{"formula": "HBr-covered Si(100), 6.8 molecules/nm² adsorbed on the clean p(2×2) buckled-dimer reconstruction", "case": "1.18 nm² surface cell", "xc": "RPBE//r2SCAN+rVV10", "remark": "a rebuilt layer, which a real surface needn't reach; r2SCAN+rVV10 missed its lab check on level shifts", "shift of the vacuum level from the unmodified surface, relative to the potential deep in the slab [eV]": 0.38}
{"formula": "amorphous HfO2, initial OH coverage 6.7 nm⁻², adsorbed HF amount 0.8 nm⁻²", "case": "1.20 nm² surface cell", "xc": "RPBE//r2SCAN+rVV10", "remark": "a rebuilt layer, which a real surface needn't reach; one patch of a glass that a learned potential made", "shift of the vacuum level from the unmodified surface, relative to the potential deep in the slab [eV]": -0.15}